Calculations on rhombohedral TiFeO$_3$ (R3c) (under uniaxial strain of +1.6% in the [0001] direction) with DFT (PBE) yield a largest atomic spin magnetic moment of 3.288 μ_B, a strain-induced change in total energy of 1.409 meV atom⁻¹ and a stress along the uniaxial loading direction (positive for tension) of 2.563 GPa. In experiments on unstrained TiFeO3 (ilmenite, R-3), the ordered moment is 4 μB (for Fe).

Calculations on trigonal ordered Sc$_{0.5}$Al$_{0.5}$N (P3m1) (cell parameters taken from GaAlN$_2$) with DFT (PBEsol) (remark: without LO-TO splitting) yield a highest Γ-point phonon frequency of 853 cm^-1.

With DFT-LDA, we obtain for InBC (P-6m2) a lowest zone-center optical phonon frequency (negative if imaginary) of -124.3 cm^-1.

With WC, we obtain for delta-NbN a D(E) averaged from about 0.2 eV below to about 0.2 eV above E$_F$ of 0.479 states/eV per atom.

Calculations on trigonal GeBi$_4$Te$_7$ (P-3m1) with rev-vdW-DF2 yield a cell volume per atom of 33 Å³/atom.

With DFT (PBEsol), we obtain for orthorhombic Cd$_2$SnO$_4$ (Pbam) (remark: doubtful: it includes the strain energy of another functional's geometry) a formation energy per atom of -1.4 eV per atom.

With DFT (PBEsol), we obtain for Ag6ZnSn (Pmm2) (+1.2% biaxial strain in the (100) plane) a longest Ag bond length in the first coordination shell of 3.068 Å and a lattice strain perpendicular to the (100) planes of -1.184 %.

With PET-OMAD-S (machine-learned potential), we obtain for rhombohedral Ti$_3$Nb$_2$N$_5$ (R-3m) a cell volume per atom of 10 Å³/atom.

With r2SCAN meta-GGA, we obtain for BaCuZrO4 (I4mm) (at 8 GPa) (remark: doubtful) a D(E) averaged from about 0.2 eV below to about 0.2 eV above E$_F$ of 0.091 states/eV per atom.

Calculations on Ge2As2Te5 (P-3m1) (+2.4% biaxial strain in the (0001) plane) with DFT-LDA yield a lowest zone-center optical phonon frequency (negative if imaginary) of -78.05 cm^-1.

Calculations on orthorhombic HFeSe$_2$ (Pnnm) with PET-OMat-S (machine-learned potential) yield a G$_{VRH}$ of 68.88 GPa and an E$_{VRH}$ of 170.6 GPa.

Calculations on trigonal InGa$_2$P$_3$ (P3m1) with PET-OMat-S+D3(BJ) (machine-learned potential) yield a stiffness matrix element C44 of 34.60 GPa, a ν (Hill average) of 0.273, an empirical Vickers hardness estimate of 6.013 GPa, a polycrystalline longitudinal sound velocity of 5.394 km/s, a v$_t$ (polycrystal) of 3.015 km/s and an elastic Debye temperature θ$_D$ of 357.0 K.

With B3LYP, we obtain for Cd2Zn2S3Se (P3m1) (+1% biaxial strain in the (0001) plane) a calculated smallest direct gap of 2.196 eV.

Calculations on cubic CuBr (Pa-3) with HSE06 hybrid DFT yield a calculated electronic band gap of 1.8 eV. Experiment gives CuBr (zinc blende, F-43m) a band gap of 2.91 eV (300 K).

With DFT (PBE), we obtain for trigonal Si$_3$Ge$_2$Sn (P3m1) a cell volume per atom of 24 Å³/atom.

Calculations on rhombohedral ordered Ge$_{0.9}$Si$_{0.1}$ (R3m) (under uniaxial strain of +1% in the [11-20] direction) with Tersoff (force field) yield a strain-induced change in total energy of 0.971 meV atom⁻¹ and a stress along the uniaxial loading direction (positive for tension) of 1.413 GPa.